DFT results

Compound, Symmetry, Functional, Remark, Magnetic moment per atom [μ_B/atom]
PrAuSi, P63/mmc, r2SCAN meta-GGA, 4f moments left out, 0.00
BaSiAs2, C2/m, r2SCAN meta-GGA, -, 0.00
LaNiAl, P-62m, r2SCAN meta-GGA, -, 0.00
LaPdGe, I41md, r2SCAN meta-GGA, -, 0.00
B2 TiTc, -, GGA-PBE, -, 0.00
CsLaBe4N4, P4/nbm, r2SCAN+rVV10, -, 0.00
Sr3Sb2O3, P63, r2SCAN meta-GGA, -, 0.00
pyrochlore tungsten trioxide, -, r2SCAN meta-GGA, -, 0.00